Calculated properties

Sc₅Ge₂ (space group C2/c) was studied in r2SCAN+rVV10, where its bulk modulus B0 equals 77 GPa.

MnFe₂Co₃ (space group P4/mmm) was studied in r²SCAN, where its bulk modulus B0 equals 207 GPa.

yttrium disilicide (space group Cmcm) was studied in r²SCAN, where its bulk modulus B0 equals 87 GPa.

Within r2SCAN+rVV10, Zr4GaN2 (space group Cmcm) is found to have a bulk modulus B0 of 180 GPa.